Computed values

a C dangling bond (backed by three Si, a C adatom on the hollow site) near the interface of SiO2 on the polar faces of 4H-SiC (model 3) (0.4 Å into a-SiO2 from interface 1 (a-SiO2 on Si-face (0001) 4H-SiC)) was studied in DFT (r2SCAN) (remark: one site in one model; one charge is only metastable; the same calculation in HSE06 missed its lab check), where its E_t − E_v (+1/0), 4H-SiC equals -0.21 eV.